Formula & Space group & Theory & Remark & Result \\
\hline
ZrTeSeS & P21/m & r2SCAN+rVV10 & - & 25 component of the elastic stiffness tensor in Voigt notation 0.6 GPa \\
V6AlSb & Pm-3 & r2SCAN meta-GGA & - & 44 component of the elastic stiffness tensor in Voigt notation 38.0 GPa \\
YFeB & P4/nmm, #129 & r2SCAN+rVV10 & elastically unstable & 11 component of the elastic stiffness tensor in Voigt notation 129 GPa; 12 component of the elastic stiffness tensor in Voigt notation 148 GPa; 13 component of the elastic stiffness tensor in Voigt notation 56.2 GPa; 33 component of the elastic stiffness tensor in Voigt notation 103 GPa; 44 component of the elastic stiffness tensor in Voigt notation 53.2 GPa; 66 component of the elastic stiffness tensor in Voigt notation 108 GPa \\
Hf2ZrNi2Pt2As4 & Pm & r2SCAN meta-GGA & - & 15 component of the elastic stiffness tensor in Voigt notation -5.0 GPa; 25 component of the elastic stiffness tensor in Voigt notation -8.5 GPa \\
Ca2La6CoRu & Fm-3m & r2SCAN meta-GGA & elastically unstable & 11 component of the elastic stiffness tensor in Voigt notation 23.3 GPa; 12 component of the elastic stiffness tensor in Voigt notation 38.3 GPa \\
Hf2Fe2Si2C & C2/m, #12 & r2SCAN meta-GGA & - & 13 component of the elastic stiffness tensor in Voigt notation 39.9 GPa \\
La2Mg6Ag3 & P-62m, #189 & r2SCAN meta-GGA & - & 11 component of the elastic stiffness tensor in Voigt notation 56.8 GPa; 12 component of the elastic stiffness tensor in Voigt notation 35.1 GPa; 13 component of the elastic stiffness tensor in Voigt notation 46.0 GPa; 33 component of the elastic stiffness tensor in Voigt notation 43.7 GPa; 44 component of the elastic stiffness tensor in Voigt notation 17.0 GPa \\
MgMnInS4 & Imma, #74 & r2SCAN meta-GGA & elastically unstable & 66 component of the elastic stiffness tensor in Voigt notation -18.6 GPa \\
Ti2VIn & P4/mmm, #123 & r2SCAN meta-GGA & - & 11 component of the elastic stiffness tensor in Voigt notation 155 GPa; 12 component of the elastic stiffness tensor in Voigt notation 99.5 GPa \\
La2Pt3AlSi4 & P-4m2, #115 & r2SCAN meta-GGA & - & 44 component of the elastic stiffness tensor in Voigt notation 49.1 GPa \\
Sc6SiBi2 & P-62m, #189 & r2SCAN meta-GGA & - & 33 component of the elastic stiffness tensor in Voigt notation 113 GPa \\
Ti3PtO & I4/mcm, #140 & r2SCAN meta-GGA & - & 12 component of the elastic stiffness tensor in Voigt notation 185 GPa; 44 component of the elastic stiffness tensor in Voigt notation 29.4 GPa \\
Pd3Pt7 & C2/m, #12 & r2SCAN meta-GGA & - & 46 component of the elastic stiffness tensor in Voigt notation -1.4 GPa \\
Sr2Cu4GeP3 & P-4m2, #115 & r2SCAN meta-GGA & - & 44 component of the elastic stiffness tensor in Voigt notation 37.9 GPa \\
Y12MgCo6 & Im-3, #204 & r2SCAN meta-GGA & - & 44 component of the elastic stiffness tensor in Voigt notation 21.0 GPa \\
MgMnAlS4 & Imma, #74 & r2SCAN meta-GGA & elastically unstable & 66 component of the elastic stiffness tensor in Voigt notation -14.8 GPa \\
Ba2Au3Sn4Bi & P-4m2, #115 & r2SCAN meta-GGA & - & 44 component of the elastic stiffness tensor in Voigt notation 11.2 GPa \\
Ca11Re4O24 & I41 & r2SCAN meta-GGA & - & 13 component of the elastic stiffness tensor in Voigt notation 65.3 GPa \\
Hf2CoGe2 & C2/m, #12 & r2SCAN meta-GGA & - & 13 component of the elastic stiffness tensor in Voigt notation 84.5 GPa; 33 component of the elastic stiffness tensor in Voigt notation 237 GPa \\
V14MoIr & P4/mmm, #123 & r2SCAN meta-GGA & - & 44 component of the elastic stiffness tensor in Voigt notation 39.2 GPa; 66 component of the elastic stiffness tensor in Voigt notation 38.4 GPa \\
TiTa & P2_1/m, #11 & r2SCAN meta-GGA & - & 15 component of the elastic stiffness tensor in Voigt notation -0.5 GPa; 35 component of the elastic stiffness tensor in Voigt notation 7.4 GPa \\
NbV5Mo2 & I4/mmm, #139 & r2SCAN meta-GGA & - & 44 component of the elastic stiffness tensor in Voigt notation 41.1 GPa; 66 component of the elastic stiffness tensor in Voigt notation 44.3 GPa \\
DyVO3 & P21/c & r2SCAN+U & - & 44 component of the elastic stiffness tensor in Voigt notation 98.7 GPa; 55 component of the elastic stiffness tensor in Voigt notation 116 GPa; 66 component of the elastic stiffness tensor in Voigt notation 84.2 GPa; 15 component of the elastic stiffness tensor in Voigt notation 13.2 GPa; 25 component of the elastic stiffness tensor in Voigt notation -6.6 GPa; 35 component of the elastic stiffness tensor in Voigt notation 1.8 GPa \\
ScCo4Zn & F-43m, #216 & r2SCAN meta-GGA & - & 44 component of the elastic stiffness tensor in Voigt notation 39.0 GPa \\